monoclinic CsSbO2 (space group C2/c) by r²SCAN => heat of formation -1.64 eV atom⁻¹
stannite SnZnAg2S4, +1% biaxial strain parallel to (001) by HSE => lattice constant a 5.570 Å, unit-cell edge length c 12.07 Å, density ρ 4.682 g/cc, avg. NN distance rNN 2.433 Å, minimum first-shell coordination distance d_min of Ag 2.565 Å, maximum first-shell Ag–neighbour separation r_max 2.565 Å; vs experiment: unstrained SnZnAg2S4 (pirquitasite, I-4): density = 4.822 g/cm³ (calculated from X-ray cell, X-ray diffraction); unstrained SnZnAg2S4 (pirquitasite, stannite type, I-42m): a = 5.786, c = 10.829 Å
tetragonal PdV2 (space group P4/nmm), external pressure of 2 GPa by LDA => average volume per atom 13.0 Å^3/atom
WPt2 (space group I4/mmm) by HSE (remark: doubtful: it includes the strain energy of another functional's geometry) => heat of formation -0.26 eV atom⁻¹
rhombohedral NbTiC2 (space group R3m), lattice parameters set to TiCrC2 values by SevenNet-0 (machine-learned potential) => lowest zone-center optical phonon frequency (negative if imaginary) 195.7 cm-1
tetragonal CuRbSe (space group I4/mmm) by GGA-PBEsol => orientationally averaged effective hole mass (harmonic average) 2.222 mₑ
Fe4Cu5 (space group I4/mmm) by GGA-PBEsol => average volume per atom 11.3 Å^3/atom
tetragonal RhLaP (space group I4_1md) by r²SCAN => near-Fermi-level density of states (DOS, window half-width ≈ 0.2 eV) 0.523 states/eV per atom, unscreened plasma energy averaged over polarisation directions 3.208 eV, intraband plasma energy for polarisation parallel to the basal plane 3.445 eV, Drude plasma energy ħω_p along the c axis 2.670 eV, ρ0λ averaged over transport directions 20.17 10⁻¹⁶ Ω m², (ρλ)_ab 17.55 10⁻¹⁶ Ω m²
Ge3Sn (space group P3m1) by GGA-PBEsol => average volume per atom 25.6 Å^3/atom
La3Tl2Ga (space group P-3m1) by PET-MAD-S 1.6 (machine-learned potential) => modulus of rigidity (Hill average) 6.85 GPa, E_Hill 19.62 GPa, stiffness matrix element C11 65.82 GPa, stiffness matrix element C12 49.49 GPa, stiffness matrix element C13 31.09 GPa, stiffness matrix element C33 77.92 GPa
tetragonal CdAgPO4 (space group I-4) by r²SCAN => average volume per atom 15.8 Å^3/atom
ThCr2Si2-type Rh2BaAs2 by HISS => calculated electronic band gap 0.00 eV